At the transition-state theory on r2SCAN+rVV10 level, one Cl2 molecule in amorphous SiO2 of low density (at one cell's bottleneck, in a ring of 10 Si and 10 O atoms, centred 2.78 Å from the nearest atom of the undisturbed glass, closest contact Cl to O 2.86 Å) (remark: not checked against measurements; the glass is a bond-switching model; may hold only below about 10^3 Pa; uncertain by an order of magnitude or more; a real film may be far more permeable) shows a log10 of that cell's dilute-gas permeability in mol/(m s Pa) at 25 °C of -14.5.